First-principles data

[r2SCAN+rVV10] Ir2SiO7 (P2) (remark: the magnetic order is undecided): net magnetization = 0.1 Bohr magnetons per atom
[r2SCAN] FeMn2MoZr2 (Cmcm): theoretical density = 7.53 g/cm³, formation energy ΔEcp relative to the most competing phases = 59 meV per atom, cohesive energy per atom = 4.80 eV atom⁻¹, density of states at the Fermi energy = 0.93 per eV per atom
[r2SCAN] In3O5 (P3): ΔEf = -1.6 eV atom⁻¹
[r2SCAN] MoNbZrN5 (P21): average volume per atom = 13 Å³ per atom
[r2SCAN] ScSi3 (I4/mmm): theoretical density = 3.43 g/cm³, formation energy ΔEcp relative to the most competing phases = 166 meV per atom, cohesive energy per atom = 4.78 eV atom⁻¹, density of states at the Fermi energy = 0.38 per eV per atom
[HSE06 with spin-orbit coupling] MoNbKO6 (P41): calculated E_gap = 4.1 eV
[HSE06] HfO2 (Pa-3): calculated minimum direct band gap = 6.13 eV [measured: HfO2 (phase not stated): smallest direct gap = 5.9 eV]
[r2SCAN] ScFe (Pm-3m): ΔEf = 0.1 eV atom⁻¹
[r2SCAN+rVV10] Al2Te2S (Cc): average volume per atom = 29 Å³ per atom
[AFQMC on cohesion (with the RPA's size correction)] NbYO4 (P2/c): E_coh (AFQMC) = 7.22 eV atom⁻¹, relative correlation contribution to the cohesive energy = 36 %
[r2SCAN+rVV10] TiAlS3 (P-3m1): theoretical density = 2.85 g/cm³, formation energy ΔEcp relative to the most competing phases = 99 meV per atom, cohesive energy per atom = 4.94 eV atom⁻¹, density of states at the Fermi energy = 0.25 per eV per atom
[r2SCAN+rVV10] NbBiO4 (P21/c): net magnetization = 0.0 Bohr magnetons per atom